Simulation summary

When Ga4AlN3P2 [C2] is calculated with vdW-DF3-opt2, the electron effective mass m* is 0.14 mₑ.